PBEsol gives gallium incorporated on the silicon sublattice (site 2 of 2) in GeSi2N4 [P21/m] (12.5% Ga-doped) (remark: doubtful: the moment doesn't fit the electron count, so bands are partly filled on this k-mesh) a net spin magnetisation per cell of 0.742 Bohr magnetons and a largest atomic spin magnetic moment of 0.170 Bohr magnetons.
r²SCAN+rVV10 predicts that a neutral missing mercury atom in HgPbO3 [R-3] (supercell of 40 atoms) has a net spin magnetisation per cell of 2.074 Bohr magnetons and a largest atomic spin magnetic moment of 0.175 Bohr magnetons.